Calculations on the gas-phase dissociative electron attachment e⁻ + BH2Et → BHEt + H⁻ with CCSD(T)//ωB97X-D3(BJ) (remark: not checked against measurements) yield a thermochemical threshold energy at 0 K of 3.71 eV.
Calculations on a Ga atom (neighbours O at 1.84, 1.85, 1.89 and 1.91 Å; nearest metal Ga at 3.01 Å; 4.41 Å from the defect) at an O vacancy holding one H (charge 0; as H on metal; the missing O was bonded to 3 Ga; nearest metals Ga at 1.8 Å, Ga at 1.8 Å, Ga at 2.5 Å, Ga at 3.1 Å and Ga at 3.4 Å) in Ga₂O₃ in the amorphous state with LAK on r2SCAN geometries (remark: a learned potential made the glass; this form is never the stable one in HSE06) yield a net s spin on the atom (in its PAW sphere) of 0.005 electrons, a net p spin on the atom (in its PAW sphere) of 0.005 electrons and a net d spin on the atom (in its PAW sphere) of 0.001 electrons.
Experimentally, Co (Fm-3m) has a mean surface energy of 2.282 J/m² (high temperature, near melting point). With DFT (PBEsol), we obtain for the (11-28) facet of cobalt (Co) in P6₃/mmc (non-reconstructed, misoriented from the (0001) plane) (remark: not checked against measurements) a surface energy of 2.99 J/m².
Calculations on Re on Ag's site in Ag in Fm-3m with DFT (PBEsol) (remark: a doubtful electronic state; this method missed its lab check) yield a change in formation energy at a hydrostatic volume change of -1.5% of -27 meV, a change in formation energy at a hydrostatic volume change of +1.5% of 29 meV, a change in formation energy at -2% biaxial strain in the (111) plane of -28 meV, a change in formation energy at +2% biaxial strain in the (111) plane of 68 meV, a change in formation energy at -1% strain under uniaxial stress along [100] of -4 meV and a change in formation energy at +1% strain under uniaxial stress along [100] of 2 meV.
With RPBE ΔSCF on r2SCAN+rVV10 geometries, we obtain for an N atom (bonded to O and N, and to 2 Mo of the surface) of intact adsorbed N2O on Mo(110), with half a layer of O in threefold hollows (2×1) (coverage 0.89 per nm²) (remark: at best metastable, as a reacted form is lower) a core-level N 1s binding energy (from the Fermi level, calibrated to one measured line) of 400.49 eV.
Calculations on the band of the Ge-Si stretch of SiH3 bonded to Ge (mixed with the motion of the slab's own bonds; one mode per cell) at the reacting site after the step SiH3Cl(g) → SiH3* + Cl* (at neighbouring atoms of two dimers in one row (bare Ge and bare Ge)) on Si(001)-2×1 with all other surface sites capped by H (2.4 nm² per periodic cell) with DFT (PBEsol) (remark: not checked against measurements; the product may have lower forms) yield an infrared intensity (per cell, field normal to the surface) of 0.0 km/mol.
With r2SCAN+rVV10, we obtain for monoclinic (P21/c) HfO2 with Y on 6.25% of the cation sites, compensating vacancies on 1.56% of the O sites and uncompensated vacancies on 1.56% of the O sites (stress-free, one quasi-random Hf30Y2O62 cell) a monoclinic angle of 99.1 degrees and a volume per cation site of 34.53 Å³.
Calculations on a C atom (bonded to 3 H and Si; one of 2 alike) of intact adsorbed SiMe2(NMe2)2 on bare amorphous InGaZnO₄ substrate (0.86 nm⁻² coverage) with r2SCAN+rVV10 (remark: one small patch, and a learned potential made the glass) yield a bond length C-H of 1.09 Å, a bond length C-Si of 1.85 Å and a height above the adsorbate-free surface's top heavy atom of 1.0 Å.
With transition-state theory on HSE06-D3(BJ)//r2SCAN+rVV10, we obtain for the reaction Mo(CO)6 → Mo(CO)5* + CO on β-Si3N4(0001) with 6.0 Cl and 6.0 NH per nm² (1.50 nm² cell, gas at 10 Pa) (remark: r2SCAN+rVV10 missed its lab check on sticking probabilities) a log10 of the net rate per site in s⁻¹, ignoring competing reactions (150 °C) of -12.7, a log10 of the net rate per site in s⁻¹, ignoring competing reactions (250 °C) of -10.1, a log10 of the net rate per site in s⁻¹, ignoring competing reactions (350 °C) of -8.4 and a log10 of the net rate per site in s⁻¹, ignoring competing reactions (450 °C) of -7.1.
Calculations on hydroxylated monoclinic-phase HfO₂(-111) with 2.3 terminal OH/nm² and 2.3 bridging OH/nm², after adsorbing 3.1 HCl/nm² (1.31 nm² slab cell) with r2SCAN+rVV10 (remark: a rebuilt layer, which a real surface needn't reach; from a provisional projection) yield a mean ICOHP of the intact back bonds to Hf before the modification (surface O bonded to 1 H of the added atoms) of -4.42 eV and a mean ICOHP of the intact back bonds to Hf after the modification (surface O bonded to 1 H of the added atoms) of -4.24 eV.
Calculations on F⁻ attack on Si(SiH₃)F₂–H (molecular model of silicon) in water with rupture of the Si–H bond (1 M etchant, 3 more waters treated explicitly, associative channel) with ωB97M-V/SMD//B3LYP-D4 (remark: this method missed its lab check) yield an electronic energy of the reactant complex relative to the separated reactants of -28.7 kJ/mol, an electronic energy of the first transition state relative to the separated reactants (Si-F forms and Si-O forms) of 6.7 kJ/mol, an electronic energy of the intermediate relative to the separated reactants (adduct) of -59.8 kJ/mol, an electronic energy of the second transition state relative to the separated reactants (Si-H breaks and 3 H transfers) of 5.8 kJ/mol and an electronic energy of the product complex relative to the separated reactants of -153.7 kJ/mol.
Calculations on the second intermediate in the aqueous cleavage of the Si-O bond of SiF2-O in the ring SiF2O(SiH2O)4 (a cluster model of SiO2) by H3PO4 (3 further explicit waters, etchant at 1 mol/L, associative path; at this point: adduct) with ωB97M-V/SMD//B3LYP-D4 yield a Si-O Wiberg bond order (bond to the leaving group) of 0.39, an intrinsic atomic orbital charge on the central Si of 1.99 e and an intrinsic atomic orbital charge on the leaving O of -0.84 e.
Calculations on Ba2Pd in Pnma (r2SCAN structure, axes b < a < c) with DFT (PBEsol) yield a product ρλ of resistivity and mean free path (constant mean free path, along a) of 27.2 ×10⁻¹⁶ Ω m², a product ρλ of resistivity and mean free path (constant mean free path, along b) of 34.1 ×10⁻¹⁶ Ω m², a product ρλ of resistivity and mean free path (constant mean free path, along c) of 58.0 ×10⁻¹⁶ Ω m² and a product ρλ of resistivity and mean free path (constant mean free path, from the conductivity's mean over directions) of 36.0 ×10⁻¹⁶ Ω m².
With HSE06-D3(BJ)//r2SCAN+rVV10, we obtain for the reaction GeH4(g) + H* → GeH3* + H2(g) (exchange with a surface group; the molecule's Ge atom gives one of its own H atoms to the leaving group, and takes the surface's) at a surface Si atom on H-passivated Si₀.₅Ge₀.₅(001)-(2×1) strained to the Si lattice constant (−2.0%) (in-plane supercell area 2.36 nm²) (remark: not checked against measurements; one random arrangement of the alloy) an adsorption energy before reaction (negative if bound) of -0.32 eV, a reaction energy (from the separated reactants to the separated products) of -0.42 eV, a reaction energy (from the separated reactants to the adsorbed products, before desorption) of -0.48 eV and a desorption energy of the gaseous product of 0.06 eV.
Calculations on Ge on C's site in TaC in Fm-3m (rich limits set by the pure elements or spontaneous vacancies, ignoring other compounds) with optB86b-vdW on r2SCAN geometries (remark: not checked against measurements) yield a solution energy (Ta-rich, Ge from bulk Ge) of 3.79 eV and a solution energy (C-rich, Ge from bulk Ge) of 4.38 eV.
Calculations on HfCl₄ on Si-terminated HfSi(210) (b < c < a setting) with r2SCAN+rVV10//rev-vdW-DF2 (remark: the same calculation in rev-vdW-DF2 missed its lab check) yield an adsorption energy (negative if bound) of -2.87 eV and a formation energy (against Hf(s), HCl(g) and H2(g)) of -8.73 eV.
With HSE06 (partly with r2SCAN force constants) + T-matrix and Boltzmann transport, we obtain for the In_Al defect in 2H-aluminum nitride (uncharged defects, concentration 1×10^20 cm^-3) (remark: the same calculation in r2SCAN missed its lab check) a mean phonon-defect scattering rate from the mass change alone (2 THz) of 1.7 ns⁻¹, a mean phonon-defect scattering rate from the mass change alone (3 THz) of 15 ns⁻¹, a mean phonon-defect scattering rate from the mass change alone (4 THz) of 130 ns⁻¹, a mean phonon-defect scattering rate from the mass change alone (6 THz) of 150 ns⁻¹, a mean phonon-defect scattering rate from the mass change alone (8 THz) of 60 ns⁻¹ and a mean phonon-defect scattering rate from the mass change alone (12 THz) of 68 ns⁻¹.
With ωB97M-V without VV10//ωB97X-D3(BJ), we obtain for gaseous SOF2 (name: thionyl fluoride) (remark: not checked against measurements) a mean static electronic polarizability of 3.94 Å³.
With r2SCAN meta-GGA, we obtain for amorphous indium zinc oxide (In:Zn = 1:3 in atomic ratio) with interstitial oxygen (where at net charge 0 the defect is a peroxide dumbbell, its two O ends bound to Zn at 1.98/2.04/2.42 Å and 1.98/2.04 Å respectively) (remark: a learned potential made the glass; not checked against measurements, and a related check on crystals missed; the RPA puts such levels lower in energy; one site in one model) a transition level below conduction band (0/-2) of 0.20 eV.
With HSE06 on r2SCAN geometries, we obtain for a Ga atom (bonded to 4 O; 2.30 Å from the defect) at an O vacancy (charge +2; the missing O was bonded to 1 In, 1 Ga and 1 Zn; nearest metals Zn at 2.2 Å, In at 2.2 Å, Ga at 2.3 Å, Zn at 3.3 Å and In at 3.4 Å) in amorphous In-Ga-Zn oxide (In:Ga:Zn = 4:2:3) (remark: such values missed their lab check; a learned potential made the glass) a quadrupole coupling C_Q of ⁷¹Ga of 25.4 MHz.
With PBEsol on r2SCAN geometries, we obtain for Ru solute in hafnium nitride (HfN) in Fm-3m (element-rich limits at μi = μi(pure element) or where a vacancy formation energy reaches zero, other compounds neglected) (remark: the same calculation in r2SCAN missed its lab check; this route is in doubt) an equilibrium activation energy of diffusion by Hf vacancies, from its most stable site (Hf-rich) of 4.76 eV and an equilibrium activation energy of diffusion by Hf vacancies, from its most stable site (N-rich) of 2.75 eV.
With r2SCAN-D4//ωB97X-D3(BJ), we obtain for the gas-phase ligand exchange Pt(CH2CHCH2)2 + Al(CH3)3 → Pt(CH2CHCH2)(CH3) + Al(CH2CHCH2)(CH3)2 (remark: not checked against measurements; the saddle lies below the separated products) an activation enthalpy at 298 K (from separated reactants, singlet path) of 13.3 kJ/mol.
Calculations on the band of the antisymmetric deformation of SiH3 bonded to Si (2 modes per cell) at the reacting site after the step SiH4(g) → SiH3* + H* (at the two atoms of one dimer (bare Si and bare Si)) on clean Si0.75Ge0.25(001)-2×1 (2.4 nm² per periodic cell) with r2SCAN+rVV10 (remark: the product may have lower forms) yield a harmonic wavenumber (intensity-weighted mean) of 933 cm-1 and a harmonic wavenumber with D in place of H of 669 cm-1.
Calculations on vanadium on Mo's site beside a vacancy of S in free-standing monolayer 2H-MoS₂ with r2SCAN+rVV10+SOC (remark: such values missed their lab check) yield a transition level above valence band (-1/-2) of 2.44 eV, a transition level below conduction band (-1/-2) of -0.72 eV and a transition level relative to the vacuum level (-1/-2) of -3.68 eV.
With LC-ωPBE-D3(BJ)/SMD//B3LYP-D4, we obtain for the oxidation of the Ge–H bond in the SiGe cluster model GeH(SiH₃)(OH)–H by HO₂⁻ in water (1 M etchant plus 3 more explicit water molecules, one-step oxidation channel, not the lowest channel identified) (remark: this method missed its lab check; ωB97M-V's barriers for Ge and SiGe are far above those from measured etch rates) a Gibbs energy barrier at 25 °C (largest rise from the reactants or any minimum reached first) of 159.3 kJ/mol.
With rev-vdW-DF2, we obtain for CCO adsorbed on W(110) a net Bader charge on the adsorbate of -1.60 e, a work function change on adsorption (one adsorbate per 1.14 nm²) of 0.24 eV and a highest harmonic wavenumber of the adsorbate of 1494 cm-1.
Calculations on amorphous-phase Ru₂₀Si₈₀ (generated by melt quenching) with LDA on PBEsol geometries (remark: not fully relaxed; a learned potential made the glass) yield a density of states at the Fermi level of 0.27 states/(eV atom).
Calculations on the Oᵢ defect in Al₃Ni₂ in P-3m1 (most stable site, O next to 4 Al, host Ni displaced off the lattice sites, O taken from O2 gas) with RPBE on rescaled r2SCAN geometries (remark: not checked against measurements) yield a solution energy (without zero-point energy) of -2.06 eV and a solution energy (with zero-point energy from r2SCAN) of -2.03 eV.
Calculations on the O atom (of those within 4 Å) whose 1s level changes most at interstitial H (charge -1) in a-GaZnO (Ga:Zn = 1:5) with LAK ΔSCF on r2SCAN geometries (remark: not checked against measurements; a learned potential made the glass; without the cell's charged background, about 0.2 eV higher per unit of positive charge; some sites include a lasting rearrangement of the glass; most sites probably have a lower form) yield a core-level O 1s binding-energy shift (relative to its element's mean in the defect-free film, mean over 8 sites) of -0.31 eV, a core-level O 1s binding-energy shift (relative to its element's mean in the defect-free film, lowest of 8 sites) of -0.97 eV and a core-level O 1s binding-energy shift (relative to its element's mean in the defect-free film, highest of 8 sites) of 0.72 eV.
With r2SCAN meta-GGA, we obtain for InAs (F-43m) with Se on 3.7% of the As sites (6.6×10²⁰ cm⁻³) (periodic array of neutral dopants, at the undoped r2SCAN+rVV10 lattice, no spin-orbit coupling) (remark: not checked against measurements) a band velocity relative to the undoped band's (corrected for the array's band folding, at the Fermi surface) of 0.99, a spectral weight kept by the unfolded band (at the Fermi surface) of 93 %, a share of the band on Se (at the Fermi surface) of 2.3 % and a share of the band on the replaced atom before doping (at the Fermi surface) of 1.4 %.
With harmonic transition-state theory on rev-vdW-DF2, we obtain for the reaction Ir(CH3)(CO)3* + H* → Ir(CO)3* + CH4* on Al/Ir-terminated IrAl(110) (remark: this method missed its lab check on barriers) a log10 of the forward rate constant in s⁻¹ (200 °C, per site at unit coverages) of 2.3, a log10 of the forward rate constant in s⁻¹ (300 °C, per site at unit coverages) of 4.2, a log10 of the forward rate constant in s⁻¹ (400 °C, per site at unit coverages) of 5.5 and a log10 of the backward rate constant in s⁻¹ (300 °C, per site at unit coverages) of 1.5.
With HSE06-D3(BJ)//r2SCAN+rVV10, we obtain for the reaction phenol → OPh* + H* (by O-H scission, opening one of the surface's Si-O bonds) on amorphous SiO2 with 4.1 OH per nm² (1.45 nm² cell) (remark: r2SCAN+rVV10 missed its lab check on barriers; a lower path may exist; one patch of a glass that a learned potential made; the adsorbed and transition states count from slightly different forms of the surface; the slab has a lower form) an activation barrier (from the adsorbed state) of 1.71 eV.